Simulation summary

w-BN, Zn substituting for B, 1 in 18 by PBE+D3 (remark: doubtful) → net spin magnetization integrated over the cell 0.393 μB, maximum local spin moment 0.056 μB
Ti₂HfBa₃O₉ (Cmm2), P_O defect (next to 2 Hf), site fraction 1/18 by PBEsol → net spin magnetization integrated over the cell 1 μB, maximum local spin moment 0.377 μB
ZnCl2 (P42/nmc), Sb substituting for Zn, 1 in 8 by PBE+D3 → net spin magnetization integrated over the cell 1 μB, maximum local spin moment 0.710 μB
LaBa₂SbO₆ (R3̄), N_O defect, site fraction 1/24 by r2SCAN+D3(BJ)-ATM → net spin magnetization integrated over the cell 1 μB, maximum local spin moment 0.643 μB
Zn2SSe (R3m), Bi substituting for Se, 14.3% Bi by PBEsol (remark: doubtful: the moment doesn't fit the electron count, so bands are partly filled on this k-mesh) → net spin magnetization integrated over the cell 0.777 μB, maximum local spin moment 0.188 μB
SnMg₂GeO₆ (R3), neutral V_Sn defect, 40 atoms per supercell by PBEsol → net spin magnetization integrated over the cell 4.001 μB, maximum local spin moment 0.501 μB
Na₃Cl₂I (P3̄m1), Te_I defect, 1 in every 4, with +2.4% equibiaxial strain parallel to (0001) in the ordered crystal's frame by PBE (remark: doubtful: the moment doesn't fit the electron count, so bands are partly filled on this k-mesh) → net spin magnetization integrated over the cell 0.777 μB, maximum local spin moment 0.308 μB
MoSe₂ (molybdenum diselenide), P_Se defect in a sheet, doped with 12.5% phosphorus by r2SCAN (remark: doubtful) → net spin magnetization integrated over the cell 1 μB, maximum local spin moment 0.171 μB
low kalsilite (AlKSiO₄), N_O defect (2-fold site), doped with 4.17% nitrogen by r2SCAN → net spin magnetization integrated over the cell 1.002 μB
In6GaP2As5 (Cm), neutral In vacancy (site 4 of 6), 42-atom cell by PBEsol (remark: doubtful: the moment doesn't fit the electron count, so bands are partly filled on this k-mesh) → net spin magnetization integrated over the cell 0.683 μB, maximum local spin moment 0.089 μB
SnNaN (P6₃mc), Sb_Sn defect, doped with 25% antimony by HSE06 (remark: doubtful) → net spin magnetization integrated over the cell 0.040 μB, maximum local spin moment 0.017 μB
V₂O₅ (vanadium pentoxide) (Pnma), N_O defect (site 2 of 4), site fraction 1/20 by PBE → net spin magnetization integrated over the cell 1.003 μB, maximum local spin moment 0.465 μB